First-principles data

When the point defect Mg_Ni in B20 nickel monosilicide (P213) (1 out of 16) is calculated with PET-OMat-S (machine-learned potential), the substitution energy is 2.3 eV.

We ran vdW-DF-C09 on the point defect Cu_Zn in orthorhombic zinc silicon nitride (Pna21) (1 out of 8) (remark: doubtful: it includes the strain energy of another functional's geometry) and found that its substitution energy is 2.4 eV.

We ran DFT (LDA) on the point defect As_Si in Ca2Pd3Si (R-3m) (1 out of 4) (remark: doubtful: it includes the strain energy of another functional's geometry) and found that its substitution energy is 0.1 eV.

We ran r2SCAN+D3(BJ)-ATM on Mg substituting for Ca in CaWO4 (C2/c) (1 in 4) and found that its substitution energy is 2.3 eV.

We ran DFT-PBEsol on the point defect In_Si in Y2Cu3Si (Pmm2) (1 out of 4) and found that its substitution energy is 1.0 eV.

When the point defect Cs_Rb (next to 1 S and 5 Se) in Rb2Sb2SSe3 (P1) (1 out of 8) is calculated with hybrid DFT (HSE06), the substitution energy is 0.0 eV.

When Ga substituting for Sn (next to 4 S and 2 Te) in Sn3PtS6Te2 (Cm) (1 in 12) is calculated with r2SCAN+D3(BJ)-ATM (remark: doubtful: it includes the strain energy of another functional's geometry), the substitution energy is 0.1 eV.

When the point defect Si_Al (6-fold site) in Sc3Cu2Al7 (C2/m) (1 out of 21) is calculated with hybrid DFT (HSE06), the substitution energy is 0.2 eV.